With HSE06, we obtain for ThTl2Se3 (C2/m) a theoretical bandgap energy of 2.35 eV.

Calculations on C12H8Br2S (Pc) with r2SCAN+rVV10 yield a theoretical bandgap energy of 2.44 eV.